Computed values

At the r2SCAN+rVV10 level, the ligand transfer O* + NbCl5 → O-NbCl4* + Cl*, which hands Cl to a top Si atom (originally bonded to 4 O) on amorphous SiO2 with 1.4 free OH per nm² (1.45 nm² cell) (remark: one patch of a glass that a learned potential made; the site is in a strained three-membered ring; the surface is metastable, as it has a lower form) shows a d(Cl–Si) of the new bond in the product of 2.08 Å and a d(Nb–O) of the new bond in the product of 1.85 Å.